Calculated properties

1. NbPb2YO6 (space group C2/m): r²SCAN average distance from the Nb site to its 6 nearest neighbors 2.002 Å
2. Sn2NbTe6 (space group C2/m): rVV10 average distance from the Nb site to its 6 nearest neighbors 2.850 Å